Relaxed structures from a DFT study of Li on Mg's site in MgZn3Se4 (P-43m)

They can include metastable forms and reference structures, such as a clean host or a free molecule. Learned potentials proposed many of the starting structures, and made any amorphous part.

A periodic cell (LiMg5Se24Zn18, net moment 1 μB), relaxed in DD-RSH-CAM with forces of up to 0.10 eV/Å left:
48
Lattice="-5.7376 -5.7376 5.7376 -5.7376 5.7376 5.7376 -5.7376 0 -11.4751" pbc="T T T"
Se -7.227 1.477 -7.226
Zn -8.651 -2.882 -5.716
Mg -5.764 0.011 -5.737
Zn -8.579 2.832 -5.656
Se -10.045 -4.344 -4.346
Se -7.219 -1.455 -4.282
Se -10.047 1.462 -4.257
Zn -11.439 -2.918 -2.922
Zn -5.762 -2.855 -2.859
Zn -8.623 -0.008 -2.863
Zn -11.526 2.913 -2.883
Zn -5.751 2.866 -2.86
Zn -2.893 0.043 -2.837
Se -7.213 -4.277 -1.455
Se -10.035 -1.476 -1.472
Se -12.944 1.477 -1.452
Se -7.226 1.468 -1.454
Se -10.043 4.294 -1.464
Se -4.307 -1.438 -1.449
Zn -8.618 -2.863 0.002
Mg -11.489 -0.006 -0.012
Mg -5.761 0.023 0.021
Li -0.091 0.034 0.049
Zn -8.651 2.874 -0.007
Se -10.04 -4.267 1.456
Se -7.218 -1.451 1.469
Se -12.943 -1.443 1.483
Se -10.046 1.464 1.464
Se -4.274 1.495 1.494
Se -7.255 4.301 1.454
Zn -2.862 -0.051 2.846
Zn -5.872 2.843 2.839
Zn -5.786 -2.881 2.903
Zn -14.386 0.035 2.861
Zn -8.642 -0.005 2.87
Se -4.182 4.167 4.161
Se -7.166 -4.332 4.295
Se -10.029 -1.47 4.288
Se -4.295 -1.461 4.277
Se -7.252 1.46 4.304
Zn -8.582 -2.905 5.696
Mg -11.493 -0.004 5.738
Mg -5.748 0.002 5.731
Zn -8.634 2.911 5.775
Se -7.208 -1.482 7.195
Se -10.053 1.471 7.201
Se -7.179 4.302 7.15
Zn -8.57 0.07 8.555

A periodic cell (LiMg5Se24Zn18, charge +2, net moment 1 μB), relaxed in DD-RSH-CAM with forces of up to 0.19 eV/Å left:
48
Lattice="-5.7376 -5.7376 5.7376 -5.7376 5.7376 5.7376 -5.7376 0 -11.4751" pbc="T T T"
Se -7.278 1.443 -7.169
Zn -8.544 -2.938 -5.87
Mg -11.471 -0.004 -5.663
Mg -5.745 -0.027 -5.741
Zn -8.475 2.94 -5.587
Se -7.247 -1.523 -4.35
Se -9.95 1.491 -4.32
Zn -8.552 0.004 -2.927
Zn -2.897 0.013 -2.859
Zn -11.285 2.919 -2.893
Zn -14.318 0.179 -2.808
Zn -5.622 2.798 -2.812
Zn -11.814 -2.579 -2.584
Se -7.224 -4.267 -1.555
Se -9.948 -1.51 -1.547
Se -4.323 -1.449 -1.484
Se -12.754 1.514 -1.515
Se -7.193 1.464 -1.481
Se -9.943 4.36 -1.502
Se -15.573 -0.88 -0.862
Zn -8.578 2.914 -0.05
Zn -8.604 -2.927 -0.013
Li -0.538 -0.101 0.013
Mg -11.312 0.013 -0.033
Mg -5.766 0 -0.002
Se -15.581 0.803 0.842
Se -10.012 -4.322 1.428
Se -7.24 -1.455 1.432
Se -9.95 1.52 1.443
Se -7.192 4.368 1.447
Se -12.67 -1.497 1.462
Se -4.311 1.487 1.501
Se -1.68 -1.633 1.678
Zn -6.106 2.618 2.63
Zn -14.169 -0.126 2.769
Zn -11.483 2.871 2.804
Zn -5.884 -2.867 2.885
Zn -8.636 -0.012 2.858
Zn -3.036 0.021 2.978
Se -7.285 -4.268 4.321
Se -4.376 -1.538 4.334
Se -10.016 -1.422 4.303
Se -7.236 1.431 4.364
Zn -8.658 -2.835 5.74
Mg -11.482 0.066 5.675
Zn -8.73 2.856 5.682
Se -7.324 -1.394 7.235
Se -10.073 1.499 7.261

A periodic cell (LiMg5Se24Zn18, charge +2, net moment 1 μB), relaxed in HSE06:
48
Lattice="-5.7376 -5.7376 5.7376 -5.7376 5.7376 5.7376 -5.7376 0 -11.4751" pbc="T T T"
Se -7.294 1.456 -7.173
Zn -8.542 -2.936 -5.874
Mg -11.479 -0.001 -5.668
Mg -5.75 -0.023 -5.748
Zn -8.473 2.936 -5.582
Se -7.253 -1.529 -4.339
Se -9.959 1.495 -4.306
Zn -8.554 0.01 -2.929
Zn -11.298 2.93 -2.898
Zn -2.895 0.033 -2.841
Zn -14.322 0.187 -2.815
Zn -5.623 2.785 -2.812
Zn -11.847 -2.551 -2.56
Se -7.232 -4.264 -1.553
Se -9.956 -1.51 -1.557
Se -4.312 -1.463 -1.497
Se -12.758 1.523 -1.533
Se -7.191 1.454 -1.475
Se -9.944 4.355 -1.512
Se -15.52 -0.88 -0.858
Zn -8.583 2.909 -0.059
Zn -8.611 -2.924 -0.015
Li -0.509 -0.097 -0.001
Mg -11.31 0.023 -0.025
Mg -5.755 -0.019 0.003
Se -15.542 0.818 0.853
Se -10.003 -4.315 1.433
Se -7.248 -1.477 1.443
Se -7.223 4.351 1.448
Se -12.674 -1.508 1.476
Se -9.933 1.528 1.461
Se -4.308 1.492 1.507
Se -1.673 -1.62 1.672
Zn -6.128 2.596 2.596
Zn -14.167 -0.123 2.77
Zn -11.485 2.866 2.811
Zn -5.882 -2.872 2.91
Zn -8.636 -0.028 2.855
Zn -3.035 0.009 2.972
Se -7.286 -4.266 4.316
Se -4.362 -1.533 4.332
Se -10.016 -1.444 4.292
Se -7.254 1.44 4.338
Zn -8.651 -2.854 5.722
Mg -11.482 0.058 5.686
Zn -8.718 2.87 5.685
Se -7.339 -1.396 7.243
Se -10.068 1.527 7.264
